Calculated properties

PPt5Sn in P4/mmm, r2SCAN lattice parameters and atomic positions / r2SCAN + Boltzmann transport with a constant mean free path (remark: this method missed its lab check; the lattice has imaginary phonons at 295 K in one or more functionals; a component's sign depends on the scattering that is assumed) / ordinary low-field Hall coefficient R_H for B ∥ a at 295 K (negative for electrons) -2.24 ×10⁻¹⁰ m³/C / ordinary Hall coefficient R_0 in the low-field limit (T = 295 K, H ∥ c, negative for electrons) -3.90 ×10⁻¹⁰ m³/C / low-field ordinary Hall constant at 295 K, averaged over field directions (positive if hole-like) -2.79 ×10⁻¹⁰ m³/C
Ge6Lu4Ru7 in Im-3m, r2SCAN lattice parameters and atomic positions / HSE06 + Boltzmann transport with a constant mean free path (remark: the same calculation in r2SCAN missed its lab check; the mean Hall coefficient's sign depends on the scattering that is assumed) / ordinary Hall coefficient R_0 in the weak-field limit at 295 K (negative for electron-like carriers) 7.43 ×10⁻¹⁰ m³/C
Hg in R-3m, r2SCAN structure / PBEsol + Boltzmann transport with a constant relaxation time (remark: the same calculation in r2SCAN missed its lab check on Hall coefficients for a constant mean free path; the lattice has imaginary phonons at 295 K in one or more functionals) / ordinary low-field Hall coefficient R_H for B ∥ a at 295 K (negative for electrons) -0.793 ×10⁻¹⁰ m³/C / ordinary Hall coefficient R_0 in the low-field limit (T = 295 K, H ∥ c, negative for electrons) -0.631 ×10⁻¹⁰ m³/C / low-field ordinary Hall constant at 295 K, averaged over field directions (positive if hole-like) -0.739 ×10⁻¹⁰ m³/C
Mo in Im-3m, r2SCAN structure / HSE06 + Boltzmann transport with a constant mean free path (remark: the same calculation in r2SCAN missed its lab check; the mean Hall coefficient's sign depends on the scattering that is assumed) / ordinary Hall coefficient R_0 in the weak-field limit at 295 K (negative for electron-like carriers) -0.046 ×10⁻¹⁰ m³/C
CaHg2 in P6/mmm, r2SCAN structure / PBEsol + Boltzmann transport with a constant mean free path (remark: the same calculation in r2SCAN missed its lab check) / ordinary low-field Hall coefficient R_H for B ∥ a at 295 K (negative for electrons) -0.346 ×10⁻¹⁰ m³/C / ordinary Hall coefficient R_0 in the low-field limit (T = 295 K, H ∥ c, negative for electrons) 8.18 ×10⁻¹⁰ m³/C / low-field ordinary Hall constant at 295 K, averaged over field directions (positive if hole-like) 2.50 ×10⁻¹⁰ m³/C
h-AsRuZr, r2SCAN lattice parameters and atomic positions / PBEsol + Boltzmann transport with a constant mean free path (remark: the same calculation in r2SCAN missed its lab check; so anisotropic that a polycrystal's value can lie far from the mean) / ordinary low-field Hall coefficient R_H for B ∥ a at 295 K (negative for electrons) -0.530 ×10⁻¹⁰ m³/C / ordinary Hall coefficient R_0 in the low-field limit (T = 295 K, H ∥ c, negative for electrons) 23.1 ×10⁻¹⁰ m³/C / low-field ordinary Hall constant at 295 K, averaged over field directions (positive if hole-like) 7.35 ×10⁻¹⁰ m³/C
CuMg2 in Fddd, r2SCAN-relaxed structure, a < b < c / HSE06 + Boltzmann transport with a constant relaxation time (remark: the same calculation in r2SCAN missed its lab check on Hall coefficients for a constant mean free path) / ordinary low-field Hall coefficient R_H for B ∥ a at 295 K (negative for electrons) 0.053 ×10⁻¹⁰ m³/C / ordinary low-field Hall coefficient R_H for B ∥ b at 295 K (negative for electrons) -0.489 ×10⁻¹⁰ m³/C / ordinary Hall coefficient R_0 in the low-field limit (T = 295 K, H ∥ c, negative for electrons) -2.31 ×10⁻¹⁰ m³/C / low-field ordinary Hall constant at 295 K, averaged over field directions (positive if hole-like) -0.914 ×10⁻¹⁰ m³/C
Sc3As2 in Pnma, r2SCAN structure, axes b < a < c / r2SCAN + Boltzmann transport with a constant mean free path (remark: this method missed its lab check; the mean Hall coefficient's sign depends on the scattering that is assumed; the bands' parts of the mean Hall coefficient nearly cancel, so unequal scattering could change even its sign; so anisotropic that a polycrystal's value can lie far from the mean) / ordinary low-field Hall coefficient R_H for B ∥ a at 295 K (negative for electrons) -2.82 ×10⁻¹⁰ m³/C / ordinary low-field Hall coefficient R_H for B ∥ b at 295 K (negative for electrons) 5.31 ×10⁻¹⁰ m³/C / ordinary Hall coefficient R_0 in the low-field limit (T = 295 K, H ∥ c, negative for electrons) -4.11 ×10⁻¹⁰ m³/C / low-field ordinary Hall constant at 295 K, averaged over field directions (positive if hole-like) -0.539 ×10⁻¹⁰ m³/C
Ga2LaRh3 in P6/mmm, r2SCAN lattice parameters and atomic positions / PBEsol + Boltzmann transport with a constant relaxation time (remark: the same calculation in r2SCAN missed its lab check on Hall coefficients for a constant mean free path; may not be converged; so anisotropic that a polycrystal's value can lie far from the mean) / ordinary low-field Hall coefficient R_H for B ∥ a at 295 K (negative for electrons) -0.225 ×10⁻¹⁰ m³/C / ordinary Hall coefficient R_0 in the low-field limit (T = 295 K, H ∥ c, negative for electrons) 11.1 ×10⁻¹⁰ m³/C / low-field ordinary Hall constant at 295 K, averaged over field directions (positive if hole-like) 3.55 ×10⁻¹⁰ m³/C
B2GaIr5Mg2 in P4/mbm, r2SCAN lattice parameters and atomic positions / HSE06 + Boltzmann transport with a constant mean free path (remark: the same calculation in r2SCAN missed its lab check) / ordinary low-field Hall coefficient R_H for B ∥ a at 295 K (negative for electrons) 2.67 ×10⁻¹⁰ m³/C / ordinary Hall coefficient R_0 in the low-field limit (T = 295 K, H ∥ c, negative for electrons) 2.15 ×10⁻¹⁰ m³/C / low-field ordinary Hall constant at 295 K, averaged over field directions (positive if hole-like) 2.50 ×10⁻¹⁰ m³/C
CrB-type ScSi, r2SCAN-optimized geometry with lattice parameters c < a < b / LAK + Boltzmann transport with a constant mean free path (remark: the same calculation in r2SCAN missed its lab check; so anisotropic that a polycrystal's value can lie far from the mean) / ordinary low-field Hall coefficient R_H for B ∥ a at 295 K (negative for electrons) 0.247 ×10⁻¹⁰ m³/C / ordinary low-field Hall coefficient R_H for B ∥ b at 295 K (negative for electrons) 0.304 ×10⁻¹⁰ m³/C / ordinary Hall coefficient R_0 in the low-field limit (T = 295 K, H ∥ c, negative for electrons) 3.25 ×10⁻¹⁰ m³/C / low-field ordinary Hall constant at 295 K, averaged over field directions (positive if hole-like) 1.27 ×10⁻¹⁰ m³/C
SrAlSi in P-6m2, r2SCAN structure / r2SCAN + Boltzmann transport with a constant relaxation time (remark: this method missed its lab check on Hall coefficients for a constant mean free path; the mean Hall coefficient's sign depends on the scattering that is assumed) / ordinary low-field Hall coefficient R_H for B ∥ a at 295 K (negative for electrons) 1.47 ×10⁻¹⁰ m³/C / ordinary Hall coefficient R_0 in the low-field limit (T = 295 K, H ∥ c, negative for electrons) -0.365 ×10⁻¹⁰ m³/C / low-field ordinary Hall constant at 295 K, averaged over field directions (positive if hole-like) 0.860 ×10⁻¹⁰ m³/C
B2Mo2Os in Pnnm, r2SCAN-optimized geometry with lattice parameters c < a < b / PBEsol + Boltzmann transport with a constant mean free path (remark: the same calculation in r2SCAN missed its lab check) / ordinary low-field Hall coefficient R_H for B ∥ a at 295 K (negative for electrons) -1.51 ×10⁻¹⁰ m³/C / ordinary low-field Hall coefficient R_H for B ∥ b at 295 K (negative for electrons) 0.503 ×10⁻¹⁰ m³/C / ordinary Hall coefficient R_0 in the low-field limit (T = 295 K, H ∥ c, negative for electrons) -0.533 ×10⁻¹⁰ m³/C / low-field ordinary Hall constant at 295 K, averaged over field directions (positive if hole-like) -0.514 ×10⁻¹⁰ m³/C
MgZn2-type Au2K, r2SCAN lattice parameters and atomic positions / PBEsol + Boltzmann transport with a constant mean free path (remark: the same calculation in r2SCAN missed its lab check) / ordinary low-field Hall coefficient R_H for B ∥ a at 295 K (negative for electrons) -0.721 ×10⁻¹⁰ m³/C / ordinary Hall coefficient R_0 in the low-field limit (T = 295 K, H ∥ c, negative for electrons) -4.95 ×10⁻¹⁰ m³/C / low-field ordinary Hall constant at 295 K, averaged over field directions (positive if hole-like) -2.13 ×10⁻¹⁰ m³/C
CaMgPd in Pnma, structure optimized with r2SCAN, axes chosen so that c > a > b / HSE06 + Boltzmann transport with a constant relaxation time (remark: the same calculation in r2SCAN missed its lab check on Hall coefficients for a constant mean free path) / ordinary low-field Hall coefficient R_H for B ∥ a at 295 K (negative for electrons) -1.93 ×10⁻¹⁰ m³/C / ordinary low-field Hall coefficient R_H for B ∥ b at 295 K (negative for electrons) -0.095 ×10⁻¹⁰ m³/C / ordinary Hall coefficient R_0 in the low-field limit (T = 295 K, H ∥ c, negative for electrons) -0.845 ×10⁻¹⁰ m³/C / low-field ordinary Hall constant at 295 K, averaged over field directions (positive if hole-like) -0.957 ×10⁻¹⁰ m³/C
Pb4Pt in P4/nbm, r2SCAN lattice parameters and atomic positions / PBEsol + Boltzmann transport with a constant relaxation time (remark: the same calculation in r2SCAN missed its lab check on Hall coefficients for a constant mean free path; the mean Hall coefficient's sign depends on the scattering that is assumed) / ordinary low-field Hall coefficient R_H for B ∥ a at 295 K (negative for electrons) 1.38 ×10⁻¹⁰ m³/C / ordinary Hall coefficient R_0 in the low-field limit (T = 295 K, H ∥ c, negative for electrons) -2.83 ×10⁻¹⁰ m³/C / low-field ordinary Hall constant at 295 K, averaged over field directions (positive if hole-like) -0.020 ×10⁻¹⁰ m³/C